Calculated properties

Task: estimate the LAK result for ordered Mo0.5W0.5B [I41md] (with the lattice vectors of MoCrB2).
Answer: near-Fermi-level density of states (DOS, window half-width ≈ 0.2 eV) 0.266 states/eV per atom

Q: What does GGA-PBE give for BeCu4O6 [R-3m] (remark: doubtful)?
A: The net magnetic moment μ is 0.06 μB per atom.

Task: estimate the GGA-PBE result for Cd3MgS3Se [R3m].
Answer: average volume per atom 26.2 Å³ per atom

Q: What does GGA-PBEsol give for SiV [Cmmm]?
A: The average volume per atom is 12.7 Å³ per atom.

Q: What does GGA-PBEsol give for InSb?
A: The Vickers hardness predicted by an empirical model is 3.031 GPa, the longitudinal wave speed cL in a polycrystal is 3.509 km/s, the shear sound speed (polycrystalline) is 1.909 km/s and the Debye temperature derived from elastic moduli is 192.6 K.
Experiment gives it a Knoop hardness of 220 kgf/mm² (25 g load, orientation-dependent), a longitudinal speed of sound of 3.4 km/s, a transverse speed of sound of 1.91 km/s (293 K) and a Debye temperature of 200 K (zincblende, 0 K).

Task: estimate the PET-OMat-S (machine-learned potential) result for zincblende BP [F-43m].
Answer: Hill-averaged shear modulus GH 149.4 GPa, Young's modulus E in the Hill approximation 337.1 GPa, C11 317.1 GPa, C12 68.16 GPa, C44 168.8 GPa and Poisson's ratio (Voigt–Reuss–Hill average) 0.128
In experiments on BP (F-43m), the shear modulus is 136 GPa, the Young's modulus is 324 GPa, the C11 is 315 GPa (zincblende), the C12 is 100 GPa (zincblende, 298 K, Brillouin scattering), the C44 is 160 GPa (293 K) and the Poisson's ratio is 0.19.

Q: What does GGA-PBE give for Sc2YGaAs4 [Pmmm] (at 5 GPa)?
A: The average volume per atom is 20.5 Å³ per atom.

Q: What does r²SCAN give for CaFeO10V3 [P-1]?
A: The net magnetic moment μ is 0.00 μB per atom.

Q: What does GGA-PBEsol give for NiCu [Pmmn]?
A: The net magnetic moment μ is 0.14 μB per atom.

Task: estimate the PET-OMat-S (machine-learned potential) result for theta-CuGa2.
Answer: K0 72 GPa

Q: What does r²SCAN give for Cu8O6V [P63cm]?
A: The net magnetic moment μ is 0.07 μB per atom.

Task: estimate the LDA result for Al4Ni3 [C2/m] ([010] axis strained by +1%, remaining dimensions unchanged).
Answer: calculated band gap Eg 0.00 eV

Task: estimate the GGA-PBEsol result for C7HfTa4W2 [R3m] ((0001)-plane biaxial strain: +0.75%).
Answer: average volume per atom 11.0 Å³ per atom

Q: What does r²SCAN give for N8SiTi5 [F-43m]?
A: The a-axis length is 8.354 Å, the ρ_calc is 4.324 g/cm3, the average nearest-neighbor distance is 1.907 Å, the smallest first-neighbour distance of titanium is 1.924 Å and the longest center-to-vertex distance in the Ti coordination polyhedron is 2.096 Å.

Q: What does GGA-PBE give for face-centered cubic Ti?
A: The near-Fermi-level density of states (DOS, window half-width ≈ 0.2 eV) is 1.638 states/eV per atom and the mean Fermi velocity ⟨vF⟩ is 3.561 10⁵ m/s.

Q: What does GGA-PBEsol give for CoNi3Si8 [Cmmm] (+3% axial strain in the [010] direction)?
A: The average volume per atom is 12.9 Å³ per atom.